formula; symmetry; system; theory; remark; result
tetragonal (P42/nmc) phase of HfO₂ doped with In on 6.25% of cation sites, with 1.56% of the O sites vacant for charge compensation; -; clamped to the polar phase's (111) plane at +2% biaxial strain, in its own lowest orientation, one quasi-random Hf30In2O63 cell; HSE06 on r²SCAN+rVV10 geometries; "the same calculation in r2SCAN+rVV10 missed its lab check; the tetragonal cell is distorted, and is tetragonal only on average"; energy above the polar Pca2_1 film 29.3 meV per formula unit
4H-SiC; -; Pᵢ, 4H polytype, charge +3; r²SCAN + T-matrix; "not checked against measurements; the defect's scattering is probably a little low; a charged defect's resonance can depend on the cell's size"; minimum resonant phonon-scattering frequency, sharp or broad, from the phase shifts δ(ω) 7.4 THz
a-Ta₂O₅ functionalized with OH at 4.7 groups/nm²; -; "surface O atom (bonded to Ta; accepting an H bond from N; 0.4 Å below the adsorbate-free surface's top heavy atom) beside the adsorbed product of the step O-Zr(NMe2)3* + H2O → O-Zr(NMe2)2(OH)* + HNMe2 (earlier: Zr(NMe2)4 binds at O-H and loses NMe2 as HNMe2), coverage 0.79 per nm²"; PBEsol ΔSCF on r²SCAN+rVV10 geometries; "its lab check passed, but had no case like this; one small patch, and a learned potential made the glass; the surface is metastable, as it has a lower form; one NMe2 had taken a further hydrogen beforehand, which the equation doesn't show; the product may have lower forms"; "O 1s core ionization energy (relative to the vacuum level of the surface with no adsorbate, calibrated using one experimental peak) 534.48 eV; XPS chemical shift of O 1s from the substrate component -0.86 eV"
SiO₂(101) (α-cristobalite, 4.9 single silanols/nm²); -; band of the O-H stretch of weakly hydrogen-bonded OH bonded to Si (2 modes per cell) at the reacting site before the step O-HfCl3* + MeNH2 → O-HfCl2(NHMe)* + HCl (earlier: HfCl4 binds at O-H and loses Cl as HCl), 1.6 nm² cell; r²SCAN+rVV10; "such values missed their lab check in r2SCAN+rVV10; rough for a hydrogen-bonded group"; band position with Morse anharmonic correction 3589 cm-1
isolated TiO₂(101) slab of 6 cation layers cleaved from bulk anatase (I41/amd); -; 2×1 cell, bare, doped with 1 Be for Ti and 1 O vacancy per 39 Å² cell, dopants in the second cation layer; r²SCAN on r²SCAN+rVV10 geometries; not checked against measurements; "solution energy (taking up wurtzite BeO and giving off rutile TiO2) 2.116 eV per Be; change in the vacuum level difference across the slab relative to the undoped slab (surface closer to the dopants minus surface farther away) 0.59 eV"
conversion of the ring species cyclo[CH(CH₂CH₃)CH₂CH₂CH₂CH₂]* to cyclo[C(CH₂CH₃)CH₂CH₂CH₂CH₂]* with release of H* onto Ir(100); -; -; harmonic transition-state theory on optB88-vdW//rev-vdW-DF2; the same calculation in rev-vdW-DF2 missed its lab check on barriers; "200 °C forward rate constant, log10(k/s⁻¹) 5.6; 300 °C forward rate constant, log10(k/s⁻¹) 6.9; 400 °C forward rate constant, log10(k/s⁻¹) 7.7; log10 of the reverse rate coefficient in s⁻¹ per surface site at 300 °C, for unit coverages of the reacting species 6.0; log10 of the fraction of gas-phase collisions with the surface that lead to reaction at 300 °C -0.8"
amorphous InGaO_x (In/Ga = 1/5); -; "O atom (bonded to 3 Ga; to 2 Ga without the defect; 3.96 Å from the defect) at interstitial H (charge +1; as a hydroxyl; nearest metals Ga at 2.4 Å, Ga at 2.5 Å, Ga at 2.9 Å, In at 3.0 Å and Ga at 3.1 Å)"; HSE06 on r²SCAN geometries; "such values missed their lab check; a learned potential made the glass; includes a lasting rearrangement of the glass"; nuclear quadrupole coupling constant C_Q of ¹⁷O 5.59 MHz
β-Si₃N₄(101̄0) functionalized with NH₂ at 4.5/nm² and NH at 4.5/nm²; -; "band of the Si-C stretch of CH3 bonded to Si (mixed with the rock of CH3 bonded to Si; 3 modes per cell) at the reacting site after the step N-H* + SiMe3(NMe2) → N-SiMe3* + HNMe2, 1.3 nm² cell"; rev-vdW-DF2; the product may have lower forms; average length of the bonds undergoing the stretching vibration 1.886 Å
clean (110) surface of molybdenum; -; "surface Mo atom (bonded to 10 Mo, and to C and Co of the adsorbate; level with the adsorbate-free surface's top heavy atom) beside the adsorbed product of the step CCTBA → CO* + C11H10Co2O5* (CCTBA dissociates at its Co-C bond), coverage 0.89 per nm²"; r²SCAN on r²SCAN+rVV10 geometries; the product may have lower forms; "ground-state q_Bader(Mo) 0.34 e; Bader charge of Mo with the core hole (hole charge included) -0.15 e"
amorphous GaZnO_x (Ga/Zn = 5/1); -; "O atom (bonded to 2 Ga and 1 Zn; 3.36 Å from the defect) at interstitial H (charge -1; as a hydroxyl; nearest metals Ga at 2.4 Å, Ga at 2.6 Å, Ga at 2.7 Å, Zn at 3.0 Å and Ga at 3.2 Å)"; HSE06 on r²SCAN geometries; "such values missed their lab check; a learned potential made the glass; metals trap two of the electrons; the sign means little, as η is near 1"; nuclear quadrupole coupling constant C_Q of ¹⁷O -4.31 MHz
amorphous InGaZnO₄ quenched at 3 K/ps; -; O atom (bonded to 3 In and 1 Zn at 2.06 to 2.55 Å), defect-free, quenched sample 6; LAK on r²SCAN geometries; "such values missed their lab check; a learned potential made the glass"; nuclear quadrupole coupling constant C_Q of ¹⁷O 1.61 MHz
one Xe atom on free-standing graphene with a hole left by removing the six carbons of one ring; -; -; transition-state theory on rev-vdW-DF2 on r²SCAN+rVV10 geometries; "not checked against measurements; rough, by a factor of ten or more; no tunnelling"; "common logarithm of the passage rate in s⁻¹ through one opening from gas at 1 bar and 25 °C 3.1; common logarithm of the passage rate in s⁻¹ through one opening from gas at 1 bar and 400 °C 4.8"
free-standing fluorite (Fm-3m) CeO₂(111) slab with 6 cation layers; -; 1×2 cell, bare, doped with 1 Zr for Ce per 102 Å² cell, dopants in the second cation layer; one-shot HSE06 on r²SCAN+rVV10 orbitals and geometries; "not checked against measurements; one-shot gaps come out too wide in this compound; the k-mesh can miss a band edge"; "electron affinity of the surface near the dopants 2.75 eV; E_vac − E_CBM at the far surface 2.76 eV; calculated energy gap (counting any surface states) 4.38 eV"
bixbyite Y₂O₃; -; nearest-neighbor N_O–Ge_Y pair, charge +3, spin 1/2, on the Y site with 6 O at a mean 2.28 Å, about C1 symmetry, nucleus: Y with 5 O at 2.16 to 2.28 Å, 3.27 Å from the atom with the most spin; r²SCAN on HSE06 geometries; the isotropic part lacks core polarization; "⁸⁹Y isotropic hyperfine coupling constant -0.44 MHz; anisotropic ⁸⁹Y hyperfine parameter b (A∥ = a + 2b) -0.36 MHz"
perovskite-phase SrHfO₃ with 2 gadolinium substituted for strontium and 1 strontium vacancy for every 8 formula units; -; lowest arrangement found, stress-free, space group Pm, pseudocubic axes a ≤ b ≤ c; DFT-LDA; the same calculation in PBEsol on the r2SCAN+rVV10 structure missed its lab check; "ε_∞ along a 4.43; high-frequency relative permittivity ε_∞ in the b direction 4.45; high-frequency dielectric constant along c 4.54"
RhCl₂ on Al/Rh-terminated RhAl(110) with 5.9 preadsorbed AlCl per nm²; -; 1.01 nm² cell; rev-vdW-DF2; "this method missed its lab check on clean surfaces; the layer rearranges into a higher form than its reference, and a lower one may exist; an adsorbed state may be short-lived"; "E_form (ref. Rh(s), HCl(g), H₂(g)) 0.23 eV; weakening of adsorption relative to the clean surface (positive if weaker) 1.87 eV"
F-terminated β-Ga₂O₃(010) (11.6 F/nm²); -; reaction Ga(NH2)* + F* + NH3(g) → Ga(NH2)2* + HF(g) at a top Ga atom (originally bonded to 3 F and 2 O), 1.37 nm² cell; rev-vdW-DF2//r²SCAN+rVV10; "not checked against measurements; the surface is metastable, as it has a lower form"; ΔE_uptake of the ligand -0.14 eV
wurtzite AlN; P63mc; Ca on Al's site next to Ge on Al's site, charge +1, spin 1/2, about C1 symmetry, nucleus: N with 3 Al at 1.90 to 1.94 Å and 1 Ca at 2.21 Å, with the most spin; PBEsol on HSE06 geometries; -; "¹⁴N Fermi contact hyperfine constant 15.7 MHz; nitrogen-14 anisotropic hyperfine parameter (A∥ − a)/2 26.3 MHz; e²Qq/h (¹⁴N) 3.42 MHz; spin-up minus spin-down electron count in the atom's Voronoi cell 0.559 electrons"
conversion of Co(CH₃C(O)CC(CH₃)O)(acac)* to Co(acac)* plus CH₃C(O)CC(CH₃)O* on a CoSi₂(110) slab with a mixed Co/Si top layer; -; acac: acetylacetonate; RPBE//rev-vdW-DF2; "the barrier may be too low, as DFT didn't follow the whole path; the barrier may be far too high, as the path may not begin at the reactant's lowest pose"; activation energy (E_a) relative to the adsorbed reactant state 0.68 eV
near-interface H interstitial in the o-HfO₂(100)/a-Al₂O₃ stack; -; 3.5 Å into the amorphous Al2O3 from interface 1, bonded to 1 O at charge +1, bonded to 2 Al at charge -1; HSE06 hybrid DFT; one site in one model; "net spin moment of the cell at charge 0 1 Bohr magnetons; partial charge of the hydrogen atom from intrinsic atomic orbitals, charge state 0 0.04 e; highest Hirshfeld atomic spin density, on H, q = 0 0.40 Bohr magnetons"
bilayer of a-Al₂O₃ on top of a-InGaZn₄O₇; -; "In atom (bonded to 6 O at 2.12 to 2.47 Å; bonded to the added O; 0.5 Å into the amorphous InGaZn4O7 from the interface) at interstitial O (charge -2; 0.3 Å into the amorphous Al2O3 from the interface) in a stack"; r²SCAN ΔSCF on HSE06 geometries; "atoms' shifts narrowly missed their lab check; one small model of the interface; includes a wider rearrangement of the stack; atoms move off their sites"; ΔBE (In 3d, same atom, with defect minus without) -0.27 eV
solid Nb(C5H15N2Si)2(NtBu)(NMe2) (C5H15N2Si has SMILES CN(C)[N-][Si](C)(C)C); -; molecular crystal, space group P21/c, 4 formula units per primitive cell, hypothetical packing copied from the Ta analogue; r²SCAN-D4//rev-vdW-DF2; the same calculation in rev-vdW-DF2 missed its lab check on differences between like compounds; "electronic energy change on sublimation (no vibrational terms) 111.9 kJ/mol; sublimation enthalpy at 298 K, estimated as the static lattice energy magnitude minus 2RT 106.9 kJ/mol; D4 dispersion correction to the static sublimation energy 80.6 kJ/mol"
Ce(NO₃)(OH)(H₂O)₆²⁺ (aq); -; "capped square antiprismatic, singlet, ligand bound by 2 O; ligand, in any protonation state: nitrate"; B3LYP-D4/C-PCM with 12 explicit outer waters; -; "mean length of the bonds between Ce and ligand O 2.612 Å; average cerium–hydroxide bond distance 2.142 Å; mean Ce–O(water) bond distance 2.480 Å; number of H-bonds donated by the solute to the outer waters 11; no. of H-bonds accepted from outer H₂O 4"
monoclinic HfO₂; -; nearest-neighbor Nb_Hf–Ca_Hf pair, in its lowest form at each charge; HSE06 hybrid DFT; "the pair may not be bound; not checked against measurements"; "Ω_rel for q = -3 with E_F at the valence-band maximum 11.4 Å³; relaxation volume ΔV_rel of the -3 charge state, Fermi energy at the conduction band edge 11.2 Å³"